compound & symmetry & method & result \\
\hline
Cu2Bi2SrO4Te2 & I4/mmm, #139 & r2SCAN+rVV10 & electronic density of states at the Fermi level N(E_F) 0.33 per eV per atom \\
IrRuNi & Ama2, #40 & DFT-r2SCAN & plasma frequency 4.71 eV; RMS Fermi velocity 2.97 ×10⁵ m/s; figure of merit ρ_0λ 7.23 ×10⁻¹⁶ Ω m²; smallest principal plasma frequency 3.94 eV; maximum Drude plasma frequency 5.18 eV; ρ × λ (best axis) 5.76 ×10⁻¹⁶ Ω m² \\